Computed values

We ran r²SCAN+rVV10 on UPm3K3S8 (R-3m, No. 166) and found that its heat of formation is -2.07 eV atom⁻¹.
When La2ScPt4Ge3 (P-4m2) is calculated with r²SCAN, the bulk modulus is 123 GPa.
When Pb2RaBrF5 (P4/nmm, No. 129) is calculated with r²SCAN, the F 2p electron count per atom (filled states) is 5.7 and the mean energy of the filled fluorine 2p states measured from the valence band edge is -3.03 eV.
We ran r²SCAN+rVV10 on SmRb3P2S8 (P21, No. 4) and found that its K/G is 2.10, its longitudinal sound velocity is 3.32 km s⁻¹, its sound velocity v_T (shear mode) is 1.79 km s⁻¹, its average sound velocity is 2.00 km s⁻¹, its θ_D is 200 K and its minimal lattice thermal conductivity (k_min) is 0.43 W/mK.
When Mg6GaAl (P4/mmm) is calculated with r²SCAN, the shear modulus μ is 26.0 GPa, the Young's modulus E is 66.0 GPa, the Poisson's ratio ν is 0.27, the calculated density is 2.47 g cm⁻³, the inverse volume compressibility is 47.8 GPa and the universal anisotropy factor A_U is 0.15.
When CdNa3K3Cl8 (R-3m, No. 166) is calculated with r²SCAN+rVV10, the average QTAIM atomic volume of K is 20.8 Å3, the average QTAIM atomic volume of Na is 9.3 Å3, the average QTAIM atomic volume of Cd is 16.0 Å3 and the average QTAIM atomic volume of Cl is 34.8 Å3.
When V4SiSe4S4 (F-43m, No. 216) is calculated with r²SCAN, the net magnetization is 0.00 μB per atom.
When Ca2Mo3O8 (P63mc) is calculated with r²SCAN+U, the density of states effective mass for electrons is 26 m_e, the N_c at 300 K is 3.3e+21 cm^-3, the CB1–CB2 separation within the CBM spin channel is 0.00 eV, the hole effective mass is 14 m_e, the m_h* (DOS) is 14 m_e and the 300 K effective density of valence-band states N_V is 1.3e+21 cm^-3.